Compound & Space group & System & Functional & Remark & Result \\
\hline
otherwise clean GaN(10-10) & - & reaction In(CH3)2* → InCH3* + CH3* (decomposition of an adsorbed fragment; the group's CH3 moves to a surface Ga atom that is three or more bonds from its site, and its In atom bonds to a surface N atom that is two bonds from its site) at two bonded surface atoms (Ga-H and N-In(CH3)2), 1.32 nm² cell & transition-state theory on r²SCAN+rVV10 & this method missed its lab check on barriers; the surface rearranged as it relaxed & log10 k (k in s⁻¹) at 700 °C 11.6; log10 k (k in s⁻¹) at 900 °C 11.7; log10 k (k in s⁻¹) at 1100 °C 11.8 \\
a-HfO2/a-In3GaZn2O8 stack & - & In atom (bonded to 5 O at 2.04 to 2.23 Å; 2.4 Å from the defect's centre; 2.5 Å into the amorphous In3GaZn2O8 from the interface) at an O vacancy (charge +2; 1.6 Å into the amorphous In3GaZn2O8 from the interface) in a stack & HSE & one small model of the interface; includes a wider rearrangement of the stack & ground-state IAO charge of In 1.14 e \\
the reaction MoO2* → MoO* + O* on Si-terminated Mo3Si(110) & - & - & harmonic transition-state theory on r²SCAN+rVV10//rev-vdW-DF2 & the same calculation in rev-vdW-DF2 missed its lab check on barriers & log₁₀ of the forward rate constant kf (s⁻¹) at 200 °C -0.5; log₁₀ of the forward rate constant kf (s⁻¹) at 300 °C 1.8; log₁₀ of the forward rate constant kf (s⁻¹) at 400 °C 3.5; lg(k_rev/s⁻¹) at 300 °C, site-normalised, unit coverages 9.6 \\
an adatom of Al on free-standing monolayer 1T-ZrSe2 & - & - & rev-vdW-DF2 & a shallow level, mostly set by the cell's size; depends on the cell's size; such values missed their lab check & transition level ε(0/1+) measured from the VBM 0.29 eV; transition level ε(0/1+) measured down from the CBM 0.17 eV; absolute (+1/0) transition level (vacuum level = 0) -5.47 eV \\
gas-phase reaction Si(OMe)3(OtBu) → Si(OH)(OMe)3 + Me2C=CH2 & - & - & r²SCAN-D4//PBE0-D3(BJ) & not checked against measurements & single-step barrier height in enthalpy at 298 K 204.9 kJ mol⁻¹ \\
layer of atomic N on the Al/Sc-terminated Al3Sc(111) surface & - & 4.6 N atoms/nm² & BEEF-vdW on rescaled rev-vdW-DF2 geometries & the same calculation in rev-vdW-DF2 missed its lab check on pure metals & mean adsorption energy per N atom (N taken from gaseous NH3 minus 3/2 H2, negative if exothermic) -0.54 eV \\
amorphous InGaZnO4 (cooled at 3 K/ps) & - & O atom (neighbours Ga at 1.87 Å (which has 4 O), Zn at 2.13 Å (4 O), In at 2.27 Å (5 O), In at 2.53 Å (4 O); 1.94 Å from the defect) at an O vacancy (charge +1; the missing O was bonded to 2 In and 1 Zn; nearest metals In at 2.0 Å, In at 2.1 Å, Zn at 2.1 Å, Ga at 2.9 Å and Zn at 3.4 Å) & HSE06 on r²SCAN geometries & a learned potential made the glass; this form is never the stable one in HSE06 & s-projected atomic spin population (PAW sphere) 0.009 electrons; p contribution to the atom's net spin in its projector augmented-wave (PAW) sphere 0.028 electrons \\
TiN (100), bare & - & (2,4-dimethylpentadienyl)(ethylcyclopentadienyl)ruthenium adsorbed on a full inhibitor layer of acetic acid (bound by AcOH → C2H3O2* + ½ H2; 5.6 per nm²), less one molecule per cell,, 1.78 nm² cell & r²SCAN+rVV10 & - & nearest-neighbor distance from the molecule's C to surface Ti 3.21 angstrom; precursor Ru height above the top non-hydrogen atom of the undisturbed layer 1.0 angstrom; Q_Bader(adsorbate) 0.01 e \\
cubic nickel monoaluminide (NiAl) & Pm-3m & N atoms randomly occupying interstitial sites, 6.1 per 100 lattice sites & r²SCAN on PBEsol geometries & - & approximate percentage of the projected density of states at EF on Ni atoms 89 %; approximate percentage of the projected density of states at EF on Al atoms 8 %; approximate percentage of the projected density of states at EF on N atoms 3 % \\
SiF* + H* → HF* + Si* step on the Si-terminated (111) facet of NiSi2 & - & - & r²SCAN+rVV10//rev-vdW-DF2 & not checked against measurements & reaction energy with each species adsorbed separately 1.23 eV \\
diamond cubic silicon & - & pair made of an aluminum substitutional and a gallium substitutional, in its lowest form at each charge & HSE & - & trace of the relaxation volume tensor for q = -1, EF at the VBM 9.1 Å3; defect relaxation volume in charge state -1 at EF = E_CBM 12.0 Å3; dE_f/dε_∥ ((001) biaxial strain, tension positive, charge state -1, EF = E_VBM) -70 meV/%; lowest slope of formation energy vs. tensile strain among defect orientations, uniaxial stress along [110], charge -1, Fermi level at the valence band maximum -58 meV/%; maximum strain derivative of the defect formation energy over orientations, uniaxial tension along [110], charge state -1, Fermi level at the VBM -8 meV/% \\
atomic O overlayer on Si-terminated PtSi(011), with axes b < a < c & - & 1.58 nm² cell & rev-vdW-DF2 & the surface itself rearranges; may be far too high, as forms that rebuild the surface were set aside & work function at an adsorbate density of 7.6 nm⁻² 6.53 eV; Bader net charge per adsorbed species (mean) at 7.6/nm² -1.48 e; work function at an adsorbate density of 10.8 nm⁻² 6.33 eV; Bader net charge per adsorbed species (mean) at 10.8/nm² -1.47 e \\